Simulation summary

According to r2SCAN+rVV10, the reaction O-H* + AlMe3 → O-AlMe2* + CH4 (first ligand exchange) on a-SiO₂ at a surface coverage of 4.1 OH/nm² (1.45 nm² cell) (remark: one patch of a glass that a learned potential made) has an E_HOMO (slab, vs. vacuum, after reaction, any gas product removed) of -6.40 eV, a slab LUMO energy relative to vacuum after the reaction step (any gaseous product removed) of -1.92 eV and a change in outward dipole moment per cell from the pre-reaction to the post-reaction surface (any gaseous product removed) of 0.00 e Å.